Simulation summary

At the HSE06 with spin–orbit coupling level, electrons in La2O2(O2) (C2/m) shows a thermopower S with 1e+18 carriers/cm³ at 600 K of -623 μV K⁻¹, a thermopower S with 1e+19 carriers/cm³ at 600 K of -425 μV K⁻¹, a thermopower S with 1e+20 carriers/cm³ at 600 K of -235 μV K⁻¹ and a thermopower S with 1e+21 carriers/cm³ at 600 K of -92 μV K⁻¹.